Calculated properties

Task: estimate the AM05 result for Ba3GaO5 [I4/mcm] (remark: doubtful: it includes the strain energy of another functional's geometry).
Answer: ΔEf -2.41 eV per atom

Task: estimate the DFT-HSE06 result for HfAl5 [Cmmm, orthorhombic].
Answer: ΔEf -0.22 eV per atom